orthorhombic BaPtGaPbGe [#39] / PET-OMAD-S (machine-learned potential) / arithmetic mean of the Voigt and Reuss shear moduli: 28.39 GPa / Hill-averaged Young's modulus: 74.48 GPa / frequency of the highest optical mode at Γ in the computed cell: 210.6 cm^-1 / ν (Hill average): 0.312 / longitudinal sound speed in the polycrystalline material: 3.302 km s⁻¹ / aggregate shear-wave velocity VS: 1.726 km s⁻¹
Sr2NF [Fd-3m] / PBEsol / arithmetic mean of the Voigt and Reuss shear moduli: 37.98 GPa / Hill-averaged Young's modulus: 94.58 GPa / elastic modulus C11: 107.9 GPa / elastic modulus C12: 38.78 GPa / elastic modulus C44: 40.47 GPa
rock-salt scandium mononitride / PET-OMat-S (machine-learned potential) / arithmetic mean of the Voigt and Reuss shear moduli: 152.5 GPa / Hill-averaged Young's modulus: 363.3 GPa / elastic modulus C11: 379.3 GPa / elastic modulus C12: 104.4 GPa / elastic modulus C44: 163.5 GPa / ν (Hill average): 0.191
rhombohedral BaMgS2O8 [#148] / MACE-MPA-0 (machine-learned potential) / arithmetic mean of the Voigt and Reuss shear moduli: 32.98 GPa / Hill-averaged Young's modulus: 81.37 GPa / elastic modulus C11: 112.0 GPa / elastic modulus C12: 28.49 GPa / elastic modulus C13: 31.36 GPa / elastic modulus C33: 65.21 GPa
monoclinic Ag2CdSiSe2Te2 [#5] / PBEsol / arithmetic mean of the Voigt and Reuss shear moduli: 14.91 GPa / Hill-averaged Young's modulus: 40.59 GPa / ν (Hill average): 0.361
triclinic Re-W-Cr compound ReWCr10 [#2] / PET-OMat-S (machine-learned potential) / arithmetic mean of the Voigt and Reuss shear moduli: 118.5 GPa / Hill-averaged Young's modulus: 303.4 GPa / frequency of the highest optical mode at Γ in the computed cell: 336.1 cm^-1 / E_mix (ref. WCr5 and ReCr5, both C2/m): -2.416 meV per atom / ν (Hill average): 0.281 / longitudinal sound speed in the polycrystalline material: 6.234 km s⁻¹
orthorhombic Th4N2Bi2SO [#21] / PBEsol / arithmetic mean of the Voigt and Reuss shear moduli: 34.15 GPa / Hill-averaged Young's modulus: 90.59 GPa / frequency of the highest optical mode at Γ in the computed cell: 496.2 cm^-1 / E_mix (ref. Th2NBiO and Th2NBiS, both I-4m2): -24.95 meV per atom / ν (Hill average): 0.326 / longitudinal sound speed in the polycrystalline material: 3.568 km s⁻¹
PbAt2 [Cmc21] / rVV10 / arithmetic mean of the Voigt and Reuss shear moduli: 7.12 GPa / Hill-averaged Young's modulus: 18.78 GPa / ν (Hill average): 0.319
Ti4Au4AlIn3 [Imm2] / r2SCAN / arithmetic mean of the Voigt and Reuss shear moduli: 48.89 GPa / Hill-averaged Young's modulus: 130.2 GPa / E_mix (ref. TiAuAl and TiAuIn, both P63/mmc): 6.174 meV per atom / ν (Hill average): 0.332 / longitudinal sound speed in the polycrystalline material: 4.311 km s⁻¹ / aggregate shear-wave velocity VS: 2.164 km s⁻¹
monoclinic ordered BaY2Se2.5S0.5 [#12] / SevenNet-l3i5 (machine-learned potential) / arithmetic mean of the Voigt and Reuss shear moduli: 29.55 GPa / Hill-averaged Young's modulus: 76.11 GPa / frequency of the highest optical mode at Γ in the computed cell: 271.5 cm^-1 / E_mix (ref. BaY2S3 and BaY2Se3, both P-3m1): -11.13 meV per atom / ν (Hill average): 0.288 / longitudinal sound speed in the polycrystalline material: 4.286 km s⁻¹
tetragonal Co-Ni-Cu compound CoNi2Cu [#139] / SevenNet-l3i5 (machine-learned potential) / arithmetic mean of the Voigt and Reuss shear moduli: 83.70 GPa / Hill-averaged Young's modulus: 223.8 GPa / elastic modulus C11: 287.1 GPa / elastic modulus C12: 200.0 GPa / elastic modulus C13: 198.8 GPa / elastic modulus C33: 286.1 GPa
cubic Mn-Ru-Ni-Ga compound MnRuNiGa [#216] / MACE-MPA-0 (machine-learned potential) / arithmetic mean of the Voigt and Reuss shear moduli: 65.13 GPa / Hill-averaged Young's modulus: 174.2 GPa / elastic modulus C11: 219.6 GPa / elastic modulus C12: 158.3 GPa / elastic modulus C44: 107.3 GPa / ν (Hill average): 0.338